Calculated properties

According to r2SCAN+rVV10, Ga substituting for Al in Ti3Co4Al [P4/mmm] (1 in 4) has a density of states within about 0.4 eV of the Fermi level of 0.397 states/eV per atom, a spin polarisation near the Fermi level of 82.03 %, a net spin moment of the cell of 11.79 μB and a largest spin moment on one atom of 1.187 μB.

According to r2SCAN+rVV10, substitutional tin on the germanium site in CuAl2-type FeGe2 (substitution level 1/16) has a substitution energy of 0.32 eV.

At the r2SCAN+SOC level, In2Te [Cmcm] (remark: doubtful: it includes the strain energy of another functional's geometry) shows a formation energy of -0.25 eV per atom. When In2Te (orthorhombic, Pnnm) is measured, the formation enthalpy is -79.9 kJ/mol (298 K).

According to LDA, Ga4CuPt3Ca2 [P-4m2] has a density of states within about 0.4 eV of the Fermi level of 0.468 states/eV per atom.

According to HSE06, ZrTiNi2InSb [Fdd2] (remark: doubtful) has a mean electron effective mass of 0.42 electron masses.

According to PBEsol, a neutral missing niobium atom in WNb3 [R-3m] (calculated in a cell of 32 atoms) has a density of states within about 0.4 eV of the Fermi level of 1.044 states/eV per atom.

According to PBEsol, a (11-20)-oriented film of InHf4C2Sb (ca. 8 Å thick, in the ordered crystal's own setting) has a lattice constant a of 5.762 Å, a lattice constant b of 14.25 Å, a mean distance to the nearest neighbour of 2.378 Å and a height between the outermost atoms of 7.612 Å.

According to r²SCAN, a neutral missing indium atom (site 2 of 4) in In9Y2Ca [P4/mmm] (calculated in a cell of 24 atoms) has a mean outward shift of the defect site's first shell of neighbours of -0.045 Å and a largest shift of a host atom of 0.162 Å.

At the r2SCAN+SOC level, neutral hydrogen at an interstitial site in Al3Rh2Ru [P4/mmm] (calculated in a cell of 24 atoms) shows a density of states within about 0.4 eV of the Fermi level of 0.215 states/eV per atom.

According to PET-OMat-S+D3(BJ) (machine-learned potential), ordered In0.2Ga0.8P0.8As0.2 [R3m] has a shear modulus (Hill average) of 41.25 GPa, a Young's modulus (Hill average) of 104.4 GPa, an elastic constant C11 of 136.2 GPa, an elastic constant C12 of 46.74 GPa, an elastic constant C13 of 37.96 GPa and an elastic constant C33 of 151.3 GPa.

At the HSE06 level, Ga substituting for Zn in CoPtZn2 [Fm-3m] (1 in 16) (remark: doubtful: it includes the strain energy of another functional's geometry) shows a substitution energy of -0.79 eV.

At the LDA level, PoGa2Se4 [I4/m] shows a volume of 25.2 Å³ per atom.

At the optPBE-vdW level, a neutral La vacancy (next to 2 Pt, 1 Rh and 3 Te) in La4RhPtTe2 [P2/m] (32-atom cell, from the pure elements) (remark: doubtful: it includes the strain energy of another functional's geometry) shows a formation energy of 3.26 eV.

At the rev-vdW-DF2 level, a neutral missing tellurium atom (site 2 of 2) in Te3Se4 [C2/m] (Te-rich environment, 35 atoms per supercell) (remark: doubtful: it includes the strain energy of another functional's geometry) shows a formation energy of 0.16 eV.

According to rVV10, P substituting for S (site 2 of 4) in SnBi4S7 [P-3m1] (1 in 21) (remark: doubtful) has a substitution energy of 1.69 eV.

According to r²SCAN, a neutral missing molybdenum atom in FeMoV2 [P4/mmm] (32-atom simulation cell, with respect to the elemental phases) has a formation energy of 2.56 eV.

According to PBEsol, a neutral missing aluminum atom in AlRuSr2O6 [Fm-3m] (calculated in a cell of 40 atoms) (remark: not the ground state; doubtful) has a net spin moment of the cell of 5.099 μB and a largest spin moment on one atom of 0.911 μB.

At the BEEF-vdW level, substitutional hafnium on the zirconium site (site 1 of 2) in GaCuZr [P-6m2] (substitution level 1/12) shows a density of states within about 0.4 eV of the Fermi level of 0.624 states/eV per atom.

At the HSE06+D3 level, ZrSe2Br2 [P-1] shows a volume of 28.6 Å³ per atom.

According to r²SCAN, Ag5Pd5Mg2 [C2/m] has a formation energy of -0.27 eV per atom.

According to PBEsol, Sc3PdGa2 [P4/mmm] has an elastic constant C33 of 121.2 GPa, an elastic constant C44 of 63.59 GPa, a Poisson's ratio (Hill average) of 0.309, a longitudinal speed of sound in a polycrystal of 5.095 km/s, a transverse speed of sound in a polycrystal of 2.678 km/s and an elastic Debye temperature of 340.7 K.

At the WC level, Cu2PdY3 [P4/mmm] shows a density of states within about 0.2 eV of the Fermi level of 0.743 states/eV per atom.

At the PBEsol level, Ga substituting for Cd (next to 3 S and 1 Se) in Cd2Zn4S5Se [Pm] (1 in 4) shows a substitution energy of 0.94 eV.

At the LDA level, the (010) surface of CaMg5Se6 [C2/m] (11.7 Å film) shows an electron affinity of 4.26 eV.

At the HSE06 level, Sn substituting for Al in Co2AlSi2 [P-3m1] (1 in 9) shows a substitution energy of 2.15 eV.

At the r²SCAN level, substitutional zinc on the gallium site in GaNiF6 [R-3] (substitution level 1/4) (remark: doubtful) shows a substitution energy of 2.88 eV.

At the PBEsol level, the NbBiBa2O6 (010) surface [C2/m] (slab thickness = 12.0 Å) shows an electron affinity of 2.60 eV.

At the r2SCAN+D3(BJ) level, a sheet of YAsS4 [P-1] (2 layers) shows an electron affinity of 4.94 eV.

According to HSE06+D3(BJ), HfTeHI [R3m] has a calculated smallest direct gap of 2.660 eV and a hole mass (harmonic mean over directions) of 0.558 m_e.

According to optB88-vdW, Cd substituting for Zn in Cs2ZnPo2 [C2/c] (1 in 6) has a calculated widest gap near the Fermi level of 1.422 eV and a calculated gap between filled and empty levels of 1.422 eV.

According to HSE06, ordered In0.125Ga0.25Al0.625N [P-4m2] has a calculated widest gap near the Fermi level of 3.757 eV and a calculated gap between filled and empty levels of 3.757 eV.

According to r²SCAN, a (11-20)-oriented film of Hg2Yb (thickness ≈ 10 Å) (remark: doubtful) has a density of states within about 0.2 eV of the Fermi level of 0.710 states/eV per atom.